With rev-vdW-DF2, we obtain for a sheet of Sb2SSe2 (double layer, interlayer rotation 180°, Se at the S top site) an electron affinity of 5.11 eV.

Calculations on Pb2Sn4S4TeSe in #8 (m/n superlattice, m = 1, n = 1) with r2SCAN meta-GGA yield a density of 5.657 g/cm³, a mean distance to the nearest neighbour of 2.728 Å, a lattice constant a of 6.342 Å, a lattice constant b of 18.20 Å, a lattice constant c of 6.225 Å and a β of the conventional cell of 90.31 °.

Calculations on Fe2PtPdSiGe in #99 (m/n superlattice, m = 2, n = 2) with PET-OMat-S (machine-learned potential) yield a formation energy of -0.35 eV per atom.

Calculations on HfGaSn2 in I4/mmm with OFR2 yield a calculated band gap of 0.00 eV.

With DFT (PBEsol), we obtain for Ni5CuIn2 in #166 a volume of 12.6 Å³ per atom.

With PET-OMat-S (machine-learned potential), we obtain for HfSc2Au in P4/mmm a shear modulus (Hill average) of 36.26 GPa, a Young's modulus (Hill average) of 94.84 GPa, an elastic constant C11 of 129.1 GPa, an elastic constant C12 of 53.33 GPa, an elastic constant C13 of 70.33 GPa and an elastic constant C33 of 96.42 GPa.

Calculations on NiAs-type IrSn in #194 with DFT-LDA yield a density of states within about 0.4 eV of the Fermi level of 0.444 states/eV per atom.

With r2SCAN meta-GGA, we obtain for InBiV2O8 in #82 (m/n superlattice, m = 1, n = 1) an onset of strong absorption (10 per μm) of 2.575 eV, a reflectance at 589 nm of 22.92 %, a refractive index at 589 nm of 2.837, an extinction coefficient at 589 nm of 0.000, a refractive index at 193 nm of 2.528 and an extinction coefficient at 193 nm of 1.514.